Calculated properties

HSE06 on r²SCAN geometries predicts that an O atom (bonded to 4 In at 2.13 to 2.31 Å) in amorphous InGaO_x (In/Ga = 3/1) (undefected host, quenched structure no. 7) (remark: such values missed their lab check; a learned potential made the glass; the sign means little, as η is near 1) has a ¹⁷O quadrupole coupling C_Q (eQV_zz/h) of 2.03 MHz. r²SCAN on r²SCAN+rVV10 geometries gives a Ti atom (bonded to 4 N, and to N of the surface) of intact adsorbed Ti(NMe2)4 on bare (0001) β-Si3N4 (surface coverage 0.67 nm⁻²) (remark: the surface is metastable, as it has a lower form; at best metastable, as a reacted form is lower; less sure, as electrons probably drifted into a level that the hole pulls down) an atoms-in-molecules (AIM) charge on Ti with the core vacancy present and its charge counted of 1.67 e and a screening electrons gained by the adsorbate with the core hole (Bader count, which overstates charge transfer) of 0.61. G0W0@ωB97X-D3(BJ)//ωB97X-D3(BJ) gives gaseous Y(iPr-fmd) (name: (N,N'-diisopropylformamidinato)yttrium) (remark: not checked against measurements) a negative of the energy of occupied level 1 relative to vacuum, counted from the highest, degenerate levels grouped of 5.1 eV, a negative of the energy of occupied level 2 relative to vacuum, counted from the highest, degenerate levels grouped of 8.4 eV, a negative of the energy of occupied level 3 relative to vacuum, counted from the highest, degenerate levels grouped of 10.7 eV, a negative of the energy of occupied level 4 relative to vacuum, counted from the highest, degenerate levels grouped of 11.3 eV, a negative of the energy of occupied level 5 relative to vacuum, counted from the highest, degenerate levels grouped of 12.0 eV and a negative of the energy of occupied level 6 relative to vacuum, counted from the highest, degenerate levels grouped of 12.5 eV. r2SCAN gives Ti-doped Pbcn Hf0.75Zr0.25O2 (6.25 cat.% Ti) (zero pressure, one Hf23Zr7Ti2O64 SQS) (remark: not checked against measurements) a calculated electronic band gap (counting any defect levels) of 3.96 eV. HSE06 ΔSCF on r²SCAN+rVV10 geometries predicts that a C atom (in a molecule with no bond to the surface; bonded to 3 H and O; C-O 1.39 Å; one of 3 alike) of intact adsorbed Hf(OMe)4 on α-cristobalite SiO2 (101) with a trimethylsiloxy grafting density of 2.4 nm⁻² and a surface OH density of 2.4 nm⁻² (surface coverage 0.61 nm⁻²) (remark: its lab check passed, but had no case like this; one of several forms of this termination) has a C 1s core-level binding energy (CLBE, from the surface's pre-adsorption vacuum level, aligned to one measured peak) of 291.56 eV. optB88-vdW//rev-vdW-DF2 gives cyclic C(CH)CHCHCHCH adsorbed on the Si-terminated HfSi(210) surface (lattice parameters b < c < a) (remark: the same calculation in rev-vdW-DF2 missed its lab check) a formation energy ΔE_f with respect to gaseous CH4 and H2 of 6.01 eV. RPBE ΔSCF on r²SCAN+rVV10 geometries predicts that a surface Cu atom (bonded to 9 Cu, and to C of the adsorbate; level with the adsorbate-free surface's top heavy atom) beside the adsorbed product of the step C5H5* → C5H4* + H* (earlier: Cp is adsorbed alone) on clean Cu(111) surface (surface coverage 1.14 nm⁻²) (remark: its lab check passed, but had no case like this; the product may have lower forms) has a Cu 2p3/2 binding energy (referenced to the Fermi level, calibrated to one measured line) of 932.81 eV and an E_B(Cu 2p3/2) − E_B(substrate Cu 2p3/2) of 0.00 eV. RPBE on r²SCAN+rVV10 geometries predicts that single Sc atom on a pristine 2D GaSe sheet, one monolayer thick and freestanding (remark: not checked against measurements; a trap on the path costs more to leave) has an activation energy for penetration of the sheet from the site where it lands of 1.03 eV. HSE06 predicts that the complex formed by a calcium atom occupying a gallium lattice site and an indium atom occupying a gallium lattice site in GaN (charge +1, spin 1, about Cs symmetry, nucleus: N with 4 Ga at 1.93 to 1.95 Å, 2.89 Å from the atom with the most spin, mean of 2 alike) has a p-orbital spin population in the atom's PAW sphere of 0.050 electrons. HSE06 ΔSCF on r²SCAN+rVV10 geometries predicts that a surface Hf atom (bonded to H and 6 O; 0.9 Å below the adsorbate-free surface's top heavy atom; one of 2 alike) beside intact adsorbed SiH4 on bare, unpassivated (-111) surface of the monoclinic polymorph of HfO2 (surface coverage 0.76 nm⁻²) (remark: its lab check passed, but had no case like this; at best metastable, as a reacted form is lower; less sure for a transition metal in a compound) has an E_B(Hf 4f7/2) − E_B(substrate Hf 4f7/2) of -0.10 eV. r²SCAN+rVV10 predicts that W_Te in free-standing monolayer 2H-MoTe2 (remark: such values missed their lab check) has a (2+/+) defect level above the top of the valence band of -0.44 eV, a (2+/+) defect level below the bottom of the conduction band of 1.61 eV, a charge-state transition energy E(+2/+1) on the absolute vacuum scale of -5.51 eV, a (+/0) defect level above the top of the valence band of 0.23 eV, a donor ionization energy (+/0) of 0.94 eV and a charge-state transition energy E(+1/0) on the absolute vacuum scale of -4.85 eV. r²SCAN+rVV10 predicts that the etch step F2(g) → F (on a further Br) + F (on the site's neighbour Br), with the surface's Si-Br parted (the first reaction of F2 near the Si-Si back bond of (*Si)2SiBr2; once the site has reacted with 1 Br2) on Br-terminated Si(100)-(2×1) (one Br per dimer atom) (simulation box with 1.18 nm² in-plane area) (remark: includes the strain of a crowded layer; one ligand starts as a bridge to another atom) has a ZPE correction to the reactant adsorption energy of 0 eV and a ΔE_ZPE for forming the product from the separated reactants of 0.03 eV. r2SCAN predicts that an O atom (bonded to 3 In; 3.58 Å from the defect) at interstitial H (charge -1; as a hydroxyl; nearest metals Ga at 2.4 Å, In at 2.5 Å, In at 2.7 Å, In at 2.9 Å and In at 3.0 Å) in amorphous In-Ga oxide (In:Ga = 2:1) (remark: such values missed their lab check; a learned potential made the glass; the structure isn't a minimum in HSE06; it may ionize in a larger cell; metals trap two of the electrons, and in HSE06 such forms are almost never as stable as charge +1) has a ¹⁷O quadrupole coupling C_Q (eQV_zz/h) of 3.01 MHz and an electric field gradient asymmetry parameter of 0.46. binary-encounter-Bethe (BEB) theory on G0W0 levels//ωB97X-D3(BJ) gives gaseous Mo(C6H6)(CO)3 (name: (benzene)tricarbonylmolybdenum) (remark: not checked against measurements) a total EI cross section (8 eV) of 0.412 Å², a total EI cross section (10 eV) of 1.74 Å², a total EI cross section (12 eV) of 3.11 Å², a total EI cross section (15 eV) of 5.65 Å², a total EI cross section (20 eV) of 11.6 Å² and a total EI cross section (30 eV) of 20.4 Å². G0W0@ωB97X-D3(BJ)//ωB97X-D3(BJ) predicts that gaseous Ir(MeCp)(chd) (name: (1,3-cyclohexadiene)(methylcyclopentadienyl)iridium) (remark: not checked against measurements) has a negative of the energy of occupied level 13 relative to vacuum, counted from the highest, degenerate levels grouped of 13.8 eV, a negative of the energy of occupied level 14 relative to vacuum, counted from the highest, degenerate levels grouped of 14.5 eV, a negative of the energy of occupied level 15 relative to vacuum, counted from the highest, degenerate levels grouped of 14.9 eV, a negative of the energy of occupied level 16 relative to vacuum, counted from the highest, degenerate levels grouped of 16.1 eV, a negative of the energy of occupied level 17 relative to vacuum, counted from the highest, degenerate levels grouped of 16.8 eV and a negative of the energy of occupied level 18 relative to vacuum, counted from the highest, degenerate levels grouped of 17.8 eV. r2SCAN gives the (111) surface of CdSe (F-43m) (21.2 Å slab, with a stepped cut in a cell of 8.67 × 8.67 Å at 60°, on one of the slab's two faces, for the Se atom 0.01 Å below the outermost atom) (remark: may depend on the slab's thickness) a net Bader charge of -0.69 e and a closest Se-Cd contact of 2.561 Å.